First-principles data

Task: estimate the DFT-r2SCAN result for TiFe<sub>2</sub>Cd intermetallic in P4/mmm, no. 123 (remark: doubtful: it relaxed to a cell whose proportions differ from the given one's by over 8%).
Answer: C<sub>12</sub> 22.22 GPa, C<sub>13</sub> 90.40 GPa, C<sub>33</sub> 149.4 GPa, C<sub>44</sub> 74.48 GPa, largest local spin magnetic moment μ<sub>spin</sub> 2.744 μB and M<sub>orb</sub> for the most magnetic atomic species 0.060 μB

Q: What does DFT-r2SCAN give for FeIr<sub>3</sub> intermetallic in Pm-3m, no. 221 (fixed UIr<sub>3</sub> cell)?
A: The C<sub>12</sub> is 80.87 GPa, the C<sub>44</sub> is 102.2 GPa, the largest local spin magnetic moment μ<sub>spin</sub> is 3.560 μB, the isotropic Poisson ratio (VRH) is 0.223, the longitudinal sound speed in the polycrystalline material is 3.756 km/s and the S-wave velocity of the polycrystalline material is 2.243 km/s.